Calculated properties

[RPBE on rescaled r2SCAN geometries] rhodium monosilicide (Pnma), isolated 0.64 nm thick (001) slab, 8 atomic layers, both faces Si-terminated and cut 0.93 Å above the next Rh layer (remark: not checked against measurements): formation energy per atom relative to the parent bulk crystal at 0 K = 0.504 eV per atom, (E − E_bulk)/A at 0 K (A the nominal surface area) = 1.85 J/m2
[HSE06 on r2SCAN geometries] amorphous InGaZnO4 of low density (4.75 g/cm³), Zn atom (bonded to 4 O; 3.45 Å from the defect) at interstitial H (charge -1; as H on metal; nearest metals Ga at 1.7 Å, Zn at 1.7 Å, Zn at 3.4 Å, In at 3.6 Å and Zn at 3.6 Å) (remark: such values missed their lab check; a learned potential made the glass; usually not the lowest form at this charge): ⁶⁷Zn quadrupole coupling constant (C_Q) = -29.2 MHz
[RPBE] rock-salt TiN (Fm-3m), Mn on Ti's site (remark: not checked against measurements): V_rel = 0.7 Å3, on-site magnetic moment of the solute = 3.6 μB, change in total magnetic moment due to the defect = 3.9 μB, slope of the defect formation energy versus biaxial strain in the (001) plane (tensile positive) = -18 meV/%, ∂E_form/∂ε for [100] uniaxial loading with free lateral relaxation, tensile strain positive = -7 meV/%
[LAK on r2SCAN geometries] amorphous In-Ga oxide (In:Ga = 3:1), O atom (bonded to 4 In; to 3 In without the defect; 2.70 Å from the defect) at an O vacancy holding one H (charge +1; as H on metal; the missing O was bonded to 3 In; nearest metals In at 2.0 Å, In at 2.1 Å, In at 2.2 Å, In at 3.7 Å and In at 3.7 Å) (remark: such values missed their lab check; a learned potential made the glass): ¹⁷O quadrupole coupling constant (C_Q) = 1.60 MHz
[HSE06-D3(BJ)//r2SCAN+rVV10] H-Ge(111) surface with each top Ge atom singly terminated, etch step (*Ge)3GeH + H2O(g) + H2O(g) → (*Ge)3Ge(OH) + H2(g) + H2O(g) (H2O replacing H, with a second H2O as the proton's relay), 1.25 nm² cell (remark: r2SCAN+rVV10 missed its lab check on barriers): ΔE‡ relative to the adsorbed reactants = 1.72 eV, E(TS) − E(separated reactants) = 1.24 eV, ΔE‡_rev (adsorbed products → TS) = 1.54 eV, largest forward energy span between any two states of the reaction profile, including desorption = 1.72 eV
[r2SCAN+rVV10] amorphous HfO2 with 6.7 OH per nm², surface O atom (bonded to H and Hf, and to Hf of the adsorbate; donating an H bond to O; level with the adsorbate-free surface's top heavy atom) beside intact adsorbed HfCp(NMe2)3, coverage 0.84 per nm² (remark: one small patch, and a learned potential made the glass; at best metastable, as a reacted form is lower; a bond of the surface opens): oxygen–hydrogen bond length = 1.00 Å, oxygen–hafnium bond length = 2.08 Å, bond length between surface O and adsorbate Hf = 2.14 Å, H···O hydrogen-bond length (as donor) = 1.59 Å
[RPBE//rev-vdW-DF2] surface reaction SiF2I2(a) → SiFI2(a) + F(a) on the Si termination of hexagonal MoSi2(10-11) (remark: the reactant is unbound in this method, so this means little): activation barrier relative to the adsorbed reactant = 1.06 eV
[dielectric-dependent r2SCAN hybrid on r2SCAN geometries] C (Fd-3m), B on C's site at the Frank partial of interstitial type, Burgers vector 1/3⟨111⟩, line along ⟨110⟩, fault plane (111), core structure: 5/7 ring, with every atom fourfold, one defect per 10.1 Å of line (remark: the same calculation in r2SCAN missed its lab check in Si): defect–dislocation interaction energy at defect charge q = -1, with attraction counted as positive = 1.13 eV